Simulation summary

1. the gas-phase reaction Pt(CO)3(SMe2) → Pt(CO)3 + Me2S: PBE0-D3(BJ) R(Pt-S_LG) in the reactant, LG = leaving group 2.541 Å, sum of Wiberg-Mayer bond orders to the leaving ligand 0.17, relaxed force constant (1/compliance constant) of the scissile bond 46 N/m, Q_Bader(L), L = leaving ligand, reactant geometry 0.19 e, De (frozen fragment geometries) 84 kJ mol⁻¹